At the GGA-PBEsol level, Cs2B2ZrO6 (R-3m) (remark: doubtful: it relaxed to a cell whose proportions differ from the given one's by over 8%) shows an elastic constant C13 of 21.64 GPa, an elastic constant C33 of 22.73 GPa, an elastic constant C44 of 20.52 GPa, a Poisson's ratio (Hill average) of 0.207, a longitudinal speed of sound in a polycrystal of 4.411 km/s and a transverse speed of sound in a polycrystal of 2.681 km/s.

According to HISS+SOC, Cd4Hg3S6Se (R3m) has a mean electron effective mass of 0.12 electron masses.

At the HSE06 hybrid DFT level, K2MgTiTe4 (I-42m) shows a calculated band gap of 2.02 eV.

At the DFT-LDA level, RbZnP (P4/nmm) (fixed KZnP cell) shows a calculated band gap of 0.00 eV.